DFT results

PET-MAD-S 1.6 (machine-learned potential) gives HfMo3 [Immm] a compression modulus of 179 GPa.
DFT (PBEsol) predicts that Zr2Pt2GaBi [I-42d, #122] has a compression modulus of 138 GPa.
MACE-MPA-0 (machine-learned potential) gives ordered Cs0.5Rb0.5NpCuS3 [Amm2, #38] a compression modulus of 29 GPa.
DFT (r2SCAN) predicts that Ca2AgIn [Fm-3m, #225] has a compression modulus of 40 GPa.
MACE-MPA-0 (machine-learned potential) predicts that ZrRh3Ge2 [P63/mmc, #194] has a compression modulus of 204 GPa.
DFT (PBEsol) gives Ni3In4 [C2/m, #12] a compression modulus of 94 GPa.
WC gives ordered Na0.5Li2.5TeF [I4/mmm, #139] a compression modulus of 42 GPa.
SevenNet-l3i5 (machine-learned potential) predicts that Ti2MnCo6As6 [R-3] has a compression modulus of 101 GPa.
r2SCAN+D3(BJ) predicts that ordered Si0.5Ge0.5SbSe3 [R3, #146] has a compression modulus of 29 GPa.
SevenNet-l3i5 (machine-learned potential) predicts that Ta4Mo3 [C2/m, #12] has a compression modulus of 218 GPa.
DFT (LDA) gives RhNiCu4 [P4/mmm, #123] a compression modulus of 226 GPa.
DFT (r2SCAN) gives CsAg3Te2 [C2/m] a compression modulus of 12 GPa.
SevenNet-l3i5 (machine-learned potential) gives AgGaSe2O8 [C2/m, #12] a compression modulus of 34 GPa.
SevenNet-0 (machine-learned potential) predicts that Mg3Se2Te [Cm, #8] has a compression modulus of 40 GPa.
DFT (LDA) gives Rb2CdCl2Br2 [I4/mmm, #139] a compression modulus of 25 GPa.
rVV10 predicts that ordered HfS0.5Se1.5 [Pmn21, #31] has a compression modulus of 35 GPa.
HISS predicts that Sc5Ti3N8 [R-3m, #166] has a compression modulus of 263 GPa.
DFT (PBEsol) predicts that MnFe3Co2Ni4 [Pmm2] (remark: doubtful) has a compression modulus of 208 GPa.
DFT (r2SCAN) predicts that NbV3Au2 [Amm2] has a compression modulus of 190 GPa.
PET-OMat-S (machine-learned potential) predicts that LuPd2Au2 [C2/m, #12] has a compression modulus of 125 GPa.
DFT (PBEsol) predicts that Ag2In2GeO6 [C2/m] has a compression modulus of 92 GPa.
SevenNet-l3i5 (machine-learned potential) predicts that Zr2TaNb2VN2 [I4mm, #107] has a compression modulus of 196 GPa.
DFT (r2SCAN) gives Ag2Te2S [C2/m] a compression modulus of 47 GPa.
MACE-MPA-0 (machine-learned potential) predicts that CsKLi2TiSe4 [P2, #3] has a compression modulus of 16 GPa.
DFT (PBEsol) gives Ta5Nb4Pd [P4/mmm, #123] a compression modulus of 200 GPa.
SevenNet-l3i5+D3(BJ) (machine-learned potential) gives CdMg4ZnTe6 [Cm, #8] a compression modulus of 40 GPa.
DFT (PBEsol) gives ordered Ta0.25Nb0.75C [Pm-3m, #221] a compression modulus of 328 GPa.
MACE-MPA-0 (machine-learned potential) predicts that Ti4Nb3MoFe4 [P2/m, #10] has a compression modulus of 162 GPa.
MACE-MPA-0 (machine-learned potential) predicts that Y2ScTe2 [P4/mbm] has a compression modulus of 66 GPa.
SevenNet-l3i5 (machine-learned potential) gives ZrNiSi2 [Cmcm, #63] a compression modulus of 158 GPa.
DFT (PBEsol) predicts that ordered Mg0.5Zn0.5Te [Pmn21, #31] has a compression modulus of 43 GPa.
DFT (PBEsol) gives CaPtSn [P-62m] a compression modulus of 91 GPa.